With DFT (LDA), we obtain for vacancy-compensated Ga-doped Pca2₁ ZrO₂, Ga on 6.25% of cation sites and vacancies on 1.56% of O sites ((001) film at -2% biaxial strain, one quasi-random Zr30Ga2O63 cell, single domain, axis 1 the long one and 3 along the polarization as counted from fluorite) (remark: not checked against measurements; functionals disagree widely) an out-of-plane d33,f of a substrate-clamped film of -1.64 pm/V.